{"formula": "a polycrystalline fcc Ir interconnect line with a 0.5 nm nonconducting liner", "case": "trench twice as deep as wide, 295 K, diffuse walls, grains as long as the conductor is wide", "xc": "PBEsol + a Boltzmann-Landauer line model", "remark": "not checked against measurements; some of the line model's inputs missed their lab checks", "R/L (w_trench = 8 nm) [Ω/μm]": 1510, "R/L (w_trench = 10 nm) [Ω/μm]": 781, "R/L (w_trench = 15 nm) [Ω/μm]": 249, "R/L (w_trench = 20 nm) [Ω/μm]": 116, "R/L (w_trench = 50 nm) [Ω/μm]": 12.2}
{"formula": "a polycrystalline C11b MoSi2 interconnect line with a 2 nm nonconducting liner", "case": "trench twice as deep as wide, 295 K, diffuse walls, grains as long as the conductor is wide", "xc": "LAK + a Boltzmann-Landauer line model", "remark": "not checked against measurements; some of the line model's inputs missed their lab checks; the grain boundaries' resistance may depend on the cell; the grain boundaries' resistance may not be converged", "R/L (w_trench = 10 nm) [Ω/μm]": 68600, "R/L (w_trench = 15 nm) [Ω/μm]": 13500, "R/L (w_trench = 20 nm) [Ω/μm]": 4790, "R/L (w_trench = 50 nm) [Ω/μm]": 250}
{"formula": "polycrystalline NiSi conductor line in the MnP structure with a 2 nm nonconducting liner", "case": "trench twice as deep as wide, 295 K, diffuse (p = 0) walls, grain length equal to conductor width", "xc": "PBEsol + a Boltzmann-Landauer line model", "remark": "not checked against measurements; some of the line model's inputs missed their lab checks; the grain boundaries' resistance may not be converged; the grain boundaries' resistance may depend on the cell", "R/L (w_trench = 10 nm) [Ω/μm]": 5250, "R/L (w_trench = 15 nm) [Ω/μm]": 1140, "R/L (w_trench = 20 nm) [Ω/μm]": 442, "R/L (w_trench = 50 nm) [Ω/μm]": 33.1}
{"formula": "a polycrystalline bcc W interconnect line with a 1 nm nonconducting liner", "case": "trench twice as deep as wide, 295 K, diffuse walls, grain length three times the conductor's width", "xc": "PBEsol + SOC + a Boltzmann-Landauer line model", "remark": "not checked against measurements; some of the line model's inputs missed their lab checks", "R/L (w_trench = 12 nm) [Ω/μm]": 748}